DFT results

HfSiS [P4/nmm]
functional: r2SCAN+rVV10
heat of formation: -1.30 eV per atom

MgSr₂BaSi₂O₈ [#164], atoms: as cut
functional: G0W0@r2SCAN
calculated QP gap at the G0W0 level: 7.93 eV

ditellurium pentoxide [#4]
functional: r2SCAN meta-GGA
compression modulus: 52 GPa

silver metaborate [#9], substitutional As on the O site (As_O)
functional: r2SCAN, against HSE06's band edges
acceptor ionization energy ΔEA from the valence band edge: 1.02 eV
ionisation energy of the defect's deepest level with respect to the closer band edge: 1.02 eV
defect luminescence band maximum: 1.20 eV
classical barrier for nonradiative carrier capture: 0.64 eV